Simulation summary

PBEsol predicts that an isolated sheet of GeAsSe (uniaxial strain εyy = +1%, y in-plane and ⊥ shortest lattice vector) has an ionisation energy of 5.69 eV.

r2SCAN+D3(BJ) predicts that an isolated sheet of Ga6TeSe2S3 (remark: doubtful) has an ionisation energy of 6.29 eV.

HSE06@PBE gives an isolated sheet of In6TeS2Se3 (in-plane εxx = εyy = +1.2%) (remark: doubtful) an ionisation energy of 6.27 eV.

HSE06@PBE predicts that a sheet of In2SeS (+2.4% uniaxial strain along a shortest lattice vector) (remark: doubtful) has an ionisation energy of 6.58 eV.

LAK predicts that a sheet of InS has an ionisation energy of 6.61 eV.

PBE gives a sheet of ScSbTe3 an ionisation energy of 5.29 eV.

TPSS predicts that an isolated sheet of ordered Mg0.5Cd0.5Cl2 has an ionisation energy of 8.05 eV.

PBEsol predicts that an isolated sheet of BiSrO2F has an ionisation energy of 4.77 eV.